DFT results

At the transition-state theory on r2SCAN+rVV10 level, the reaction Ru(EtCp)2 → C14H17Ru* + H* (by C-H scission; Ru(EtCp)2 = bis(ethylcyclopentadienyl)ruthenium) at a full inhibitor layer of pyridine (bound by pyridine → pyridine*; 2.5 per nm²), less one molecule per cell, on bare Ru(0001) (1.57 nm² cell, gas at 10 Pa) (remark: not checked against measurements; assumes that the H is carried off; with estimated vibrations) shows a log10 of the net rate per site in s⁻¹ at 150 °C, for this reaction in the absence of competing ones of 0.6, a log10 of the net rate per site in s⁻¹ at 250 °C, for this reaction in the absence of competing ones of 0.3 and a log10 of the net rate per site in s⁻¹ at 350 °C, for this reaction in the absence of competing ones of 0.0. According to transition-state theory on optB88-vdW//r2SCAN+rVV10, the reaction WF6 → WF5* + F* at a full inhibitor layer of bis(dimethylamino)dimethylsilane (bound by SiMe2(NMe2)2 + H* → SiC4H12N* + C2H7N; 2.1 per nm²) on amorphous SiO2 with 4.1 OH per nm² (1.45 nm² cell, gas at 10 Pa) (remark: not checked against measurements; a product has no bond to the surface, and might desorb; a surface atom is drawn up, over an unknown barrier; an unconfirmed saddle; one patch of a glass that a learned potential made; the product can fall back, so it assumes a further step that takes 1 s; the slab has a lower form; with estimated vibrations) has a log10 of the net rate per site in s⁻¹ at 250 °C, for this reaction in the absence of competing ones of -11.7, a log10 of the net rate per site in s⁻¹ at 400 °C, for this reaction in the absence of competing ones of -9.4 and a log10 of the net rate per site in s⁻¹ at 550 °C, for this reaction in the absence of competing ones of -9.3. According to transition-state theory on r2SCAN+rVV10, the reaction [C5H9O2]* + Hf(NMe2)4 → NMe2* + [C5H9O2]Hf(NMe2)3* (Hf(NMe2)4 = tetrakis(dimethylamido)hafnium) at a full inhibitor layer of pivalic acid (bound by tBuCOOH + OH* → C5H9O2* + H2O; 3.3 per nm²), less one molecule per cell, on amorphous HfO2 surface bearing 6.7 OH groups per nm² (A = 1.19 nm², P = 10 Pa) (remark: not checked against measurements; from a constrained structure, not a true saddle; in the adsorbed product the ligand only bridges to the surface; one patch of a glass that a learned potential made; the product can fall back, so it assumes a further step that takes 1 s; with estimated vibrations) has a log10 of the net rate per site in s⁻¹ at 150 °C, for this reaction in the absence of competing ones of -16.6, a log10 of the net rate per site in s⁻¹ at 250 °C, for this reaction in the absence of competing ones of -17.4 and a log10 of the net rate per site in s⁻¹ at 350 °C, for this reaction in the absence of competing ones of -17.9. According to transition-state theory on r2SCAN+rVV10, the reaction Mo(CO)6 → Mo(CO)5* + CO at a full inhibitor layer of (dimethylamino)dimethyl(octyl)silane (bound by SiMe2(nOct)(NMe2) + H* → SiC10H23* + C2H7N; 2.7 per nm²) on amorphous Al2O3 surface bearing 7.2 OH groups per nm² (A = 1.11 nm², P = 10 Pa) (remark: not checked against measurements; from a constrained structure, not a true saddle; one patch of a glass that a learned potential made; the final products' energy is unknown; the slab has a lower form; with estimated vibrations) has a log10 of the net rate per site in s⁻¹ at 150 °C, for this reaction in the absence of competing ones of -68.8, a log10 of the net rate per site in s⁻¹ at 250 °C, for this reaction in the absence of competing ones of -55.7 and a log10 of the net rate per site in s⁻¹ at 350 °C, for this reaction in the absence of competing ones of -46.8. According to transition-state theory on r2SCAN+rVV10, the reaction [C2H3O2]* + Ru(EtCp)2 → EtCp* + [C2H3O2]Ru(EtCp) (Ru(EtCp)2 = bis(ethylcyclopentadienyl)ruthenium) at a full inhibitor layer of acetic acid (bound by AcOH + NH2* → C2H3O2* + NH3; 4.3 per nm²), less one molecule per cell, on a-Si3N4 with an areal density of 4.3 per nm² for NH2 and 4.3 per nm² for NH (A = 1.16 nm², P = 10 Pa) (remark: not checked against measurements; from a constrained structure, not a true saddle; its edge-sharing tetrahedra may be unusually reactive; one patch of a glass that a learned potential made; the final products' energy is unknown; the slab has a lower form; with estimated vibrations) has a log10 of the net rate per site in s⁻¹ at 150 °C, for this reaction in the absence of competing ones of -53.5, a log10 of the net rate per site in s⁻¹ at 250 °C, for this reaction in the absence of competing ones of -43.6 and a log10 of the net rate per site in s⁻¹ at 350 °C, for this reaction in the absence of competing ones of -36.8. At the transition-state theory on rev-vdW-DF2//r2SCAN+rVV10 level, the reaction [C8H20NSi]* + HfCp(NMe2)3 → NMe2* + [C8H20NSi]Hf(C5H5)(NMe2)2* (HfCp(NMe2)3 = (cyclopentadienyl)tris(dimethylamido)hafnium) at a full inhibitor layer of butyl(dimethylamino)dimethylsilane (bound by SiMe2(nBu)(NMe2) → SiC8H20N* + ½ H2; 2.0 per nm²) on pristine W(110) (A = 1.48 nm², P = 10 Pa) (remark: not checked against measurements; a structure isn't fully relaxed; from a constrained structure, not a true saddle; the final products' energy is unknown; with estimated vibrations) shows a log10 of the net rate per site in s⁻¹ at 150 °C, for this reaction in the absence of competing ones of -53.0, a log10 of the net rate per site in s⁻¹ at 250 °C, for this reaction in the absence of competing ones of -44.2 and a log10 of the net rate per site in s⁻¹ at 350 °C, for this reaction in the absence of competing ones of -38.3.